Calculated properties

Rb2PdGeO4 (P42/n)
functional: hybrid DFT (HSE06)
computed band gap Eg: 1.86 eV

Mg5Ag4Ga2 (Pbam)
functional: DFT (r2SCAN)
computed band gap Eg: 0.00 eV

Rh7AsP3 (P4/nmm)
functional: DFT (r2SCAN)
computed band gap Eg: 0.00 eV

Zr3MoSi4O16 (Pmm2)
functional: hybrid DFT (HSE06)
computed band gap Eg: 2.40 eV

Ca2Al2S5 (C2/c)
functional: hybrid DFT (HSE06)
computed band gap Eg: 4.44 eV

Zr2W3Re (R-3m)
functional: DFT (LDA)
computed band gap Eg: 0.00 eV

Hf3TeSe5 (P31m)
functional: hybrid DFT (HSE06)
computed band gap Eg: 0.93 eV

CsAg2I3 (P2_1)
functional: hybrid DFT (HSE06)
computed band gap Eg: 3.21 eV

θ-aluminum trifluoride
functional: hybrid DFT (HSE06)
computed band gap Eg: 10.03 eV
expt.: AlF3 (R-3c): band gap 11.0 eV (approximate value)

Zr8B5AsN4 (P-3m1)
functional: DFT (r2SCAN)
computed band gap Eg: 0.00 eV

RbInTeSe (R3m)
functional: r2SCAN+rVV10
computed band gap Eg: 0.91 eV

CsWMoO6F (P1)
functional: hybrid DFT (HSE06)
computed band gap Eg: 4.16 eV

RbCrGeSe2S2 (R3)
functional: hybrid DFT (HSE06)
computed band gap Eg: 1.66 eV

In2SiO5 (C2/c)
functional: hybrid DFT (HSE06)
computed band gap Eg: 3.50 eV

Ce7SnO16 (Fm-3m)
functional: hybrid DFT (HSE06)
computed band gap Eg: 3.17 eV

Ba2In2Te3 (R-3m)
functional: hybrid DFT (HSE06)
computed band gap Eg: 1.22 eV

Cs2KY4CuTa8O28 (C2)
functional: hybrid DFT (HSE06)
computed band gap Eg: 3.01 eV

Ba3H2Si2O6 (Pmn2_1)
functional: hybrid DFT (HSE06)
computed band gap Eg: 6.55 eV

BaLa2Cu2N3 (I4/mmm)
functional: DFT (r2SCAN)
computed band gap Eg: 0.00 eV

Mg8InTe6Se3 (P1)
functional: HSEsol
computed band gap Eg: 1.11 eV

NiZrTe (P-3m1)
functional: DFT (r2SCAN)
computed band gap Eg: 0.00 eV

lithium aluminum disulfide (LiAlS2) (P-4m2)
functional: hybrid DFT (HSE06)
computed band gap Eg: 4.31 eV

BaSrInTaO6 (I-4)
functional: hybrid DFT (HSE06)
computed band gap Eg: 5.90 eV

TiCoGa5 (P4/mmm)
functional: DFT (r2SCAN)
computed band gap Eg: 0.00 eV